formula & symmetry & case & theory & result \\
\hline
NaLuTe$_2$ & P6$_3$/mmc, no. 194 & - & HSE06 & density 5.988 g/cm³; mean distance to the nearest neighbour 3.102 Å; lattice constant a 4.335 Å; lattice constant c 15.45 Å; mean distance from the Na site to its 6 nearest neighbours 3.290 Å \\
K$_2$CoTe$_2$ & Ibam, no. 72 & AFM, alternating (010) planes & PBEsol & density 3.986 g/cm³; mean distance to the nearest neighbour 2.908 Å \\